Simulation summary

| compound | case | theory | remark | result |
|---|---|---|---|---|
| homogeneous gas-phase silylation step InCl₃ + Si₂H₆ → In(SiH₃)Cl₂ + SiH₃Cl | - | ωB97X-D3(BJ) | - | bond length r(In–Cl) (reactant 1, reacting bond) 2.28 angstrom; first-reactant Mayer bond order for the In–Cl bond that undergoes reaction 1.06; atomic charge of In in the first reactant from Hirshfeld population analysis 0.67 e; r_Si–Si (reacting bond, reactant 2) 2.33 angstrom; MBO of the reacting Si–Si bond in reactant 2 0.95; Hirshfeld charge of the reacting Si atom in the second reactant 0.2 e |
| interstitial H in amorphous In-Ga-Zn-O with an In:Ga:Zn atomic ratio of 1:2:1 | charge +1, as a hydroxyl whose O is bonded to Ga at 1.87 Å, Zn at 2.10 Å, with the next O 1.76 Å from H | r2SCAN | a learned potential made the glass; this method's wavenumbers just missed their lab check | harmonic ν(O-H) 3334 1/cm; length of the O–H bond 0.985 angstrom; Q_B(H) 0.63 e |
| dissociation of adsorbed W(OH)Cl₄ into adsorbed WOCl₄ and H on W(110) | - | harmonic transition-state theory on optB88-vdW//rev-vdW-DF2 | the same calculation in rev-vdW-DF2 missed its lab check on barriers | log10(k_f/s⁻¹) at 200 °C 6.8; log10(k_f/s⁻¹) at 300 °C 8.0; log10(k_f/s⁻¹) at 400 °C 8.8; common logarithm of the rate constant of the back reaction in s⁻¹ per site, at 300 °C and unit coverages 0.6 |
| vacancy-compensated Fe-doped Pca2₁ ZrO₂, Fe on 18.8% of cation sites and vacancies on 4.69% of O sites | stress-free, one quasi-random Zr26Fe6O61 cell | r2SCAN+rVV10 | - | effective coordination of Fe atoms 5.1; average length of bonds to Fe 2.004 angstrom; effective coordination of Zr atoms 6.5; average length of bonds to Zr 2.134 angstrom; effective coordination of O atoms 3.3; average length of bonds to O 2.109 angstrom |
| amorphous SiO₂ film surface with an areal OH density of 4.1/nm² | reaction O-H* + HfCl4 → O-HfCl3* + HCl at a full inhibitor layer of 2,2,6,6-tetramethyl-3,5-heptanedione (enol) (bound by Hthd + OH* → C11H19O2* + H2O; 1.4 per nm²), less one molecule per cell,, 1.45 nm² cell, gas at 10 Pa | transition-state theory on HSE06-D3(BJ)//r2SCAN+rVV10 | not checked against measurements; one patch of a glass that a learned potential made; the slab has a lower form; with estimated vibrations | activation energy for reaction out of the adsorbed state from the Arrhenius equation at 250 °C 0.51 eV; decadic logarithm of the rate coefficient in s⁻¹ for reaction out of the adsorbed state at 250 °C 8.2; log10(k_−1/s⁻¹) for the reverse step at 250 °C 12.3; Arrhenius-form activation energy for release of the gaseous product from the surface at 250 °C 0.28 eV; lg(k_des/s⁻¹) for gaseous product desorption, T = 250 °C 12.9; log10 of the reactive sticking coefficient at 250 °C 0.0 |
| SiH/ScSi(010) adlayer (Sc/Si-terminated substrate, cell axes c < a < b) | 1.16 nm² cell | rev-vdW-DF2 | the program warned about an electronic state | work function for an areal density of 12.0 adsorbates per nm² 3.96 eV; mean atoms-in-molecules (Bader) net charge per adsorbate at 12.0 per square nanometre -0.26 e; work function for an areal density of 13.8 adsorbates per nm² 4.05 eV; mean atoms-in-molecules (Bader) net charge per adsorbate at 13.8 per square nanometre -0.24 e |
| hydroxyl-terminated bixbyite In₂O₃(111) with 3.4 bridging OH groups per square nanometer | surface In atom (bonded to 5 O; 1.5 Å below the adsorbate-free surface's top heavy atom) beside the adsorbed product of the step OH* + aniline → NHPh* + H2O, coverage 0.56 per nm² | r2SCAN ΔSCF on r2SCAN+rVV10 geometries | its calibration, in a metal, may not carry over; the product may have lower forms | In 3d5/2 core-electron binding energy (CEBE) from the adsorbate-free substrate's vacuum level on a scale anchored to one measured line 448.52 eV |
| PH3 adsorbed on fluorinated monoclinic HfO2(001), with 7.6 bridging F per nm² | coverage 0.95 per nm², intact | r2SCAN+rVV10 | one of several forms of this termination; the surface is metastable, as it has a lower form | closest bonding distance of adsorbate P to surface Hf 2.83 angstrom; largest change in P-H bond length on adsorption -0.012 angstrom |